Computed values

formula; system; functional; remark; Fermi-level-independent charge state within the band gap of Si [e]
SiO2 layer on Si(001) (model no. 2); Si dangling bond (backed by three Si, a centre of the Pb family) with added H near the interface, at a depth of 1.1 Å in the Si from interface 1; HISS; "one site in one model; shallow levels aren't counted; a lower structure may be missing"; 0.00
interstitial O near the interface of HfO2/SiO2 on Si(001); 2.0 Å into the amorphous SiO2 from interface 2, the first interface of SiO2 with HfO2, bonded to 1 Hf + 1 Si at charge -2; TASK; "one site in one model; shallow levels aren't counted"; -2